Compound & Symmetry & System & Theory & Remark & Result \\
\hline
Zn$_{2}$SnSe$_{4}$ & No. 82 & Sm at the Zn position, under growth conditions most conducive to the defect, on the 2a site at (0, 0, 0) & r2SCAN+rVV10 with HSE06 band edges & - & defect formation enthalpy with the Fermi energy at midgap 1.74 eV \\
SrMg$_{3}$TiN$_{4}$ & No. 88 & N-site vacancy, frac. coords [0.08, 0.08, 0.69], Wyckoff symbol 16f & r2SCAN with HSE06 band edges & - & charge-state transition level (0/−1) referenced to the VBM 2.98 eV; charge-state transition level (0/−1) under the CBM 0.61 eV \\
VRu$_{2}$Ir & No. 1 & (01$\bar{1}$) surface plane, terminated by VRu over 2 Ru and, on the other side, terminated by VIr over RuIr & DFT (r2SCAN) & - & average surface formation energy 2.96 J/m²; average of the principal surface stresses (mean of both faces, tension positive) 2.6 N/m \\
CuAlO(AsO4) & P21/c & (10-2) surface, ending in O over O & DFT (r2SCAN) & - & filled surface-state level above E$_{v}$ 0.64 eV; E$_{CBM}$ − E$_{SS}$ (lowest unoccupied surface state) 0.50 eV; scalar surface stress ½ Tr f (positive if tensile) 0.5 N/m \\
α-aluminum(III) oxide & - & F–Ge defect pair ($\mathrm{F_{O}}$–$\mathrm{Ge_{Al}}$) & hybrid DFT (HSE06) & - & pairing energy for Fermi energy at the valence band edge (> 0 is attractive) -0.63 eV; pairing energy for Fermi energy at mid-gap (> 0 is attractive) -0.63 eV; pairing energy for neutral defects (> 0 is attractive) 4.15 eV \\
4H-SiC & P63mc & As on Si's site next to Si on C's site & hybrid DFT (HSE06) & As_Si–Si_C(+1) can rearrange into a lower defect; As_Si–Si_C can rearrange into a lower defect; shallow levels aren't counted & highest stable q 1 e \\
PtGeSe & No. 29 & I at the Se position, growth conditions most conducive to defect formation & r2SCAN with HSE06 band edges & further charges may be stable & formation energy in the +1 charge state with the Fermi level at the valence band maximum 1.04 eV; formation energy in the 0 charge state with the Fermi level at the valence band maximum 1.89 eV \\
CaCoNiSi2 & I-4m2 & (101) surface, ending in Ca over Co and, on the other side, ending in Ni over Si & DFT (r2SCAN) & - & average surface formation energy 1.74 J/m²; average of the principal surface stresses (mean of both faces, tension positive) 0.7 N/m \\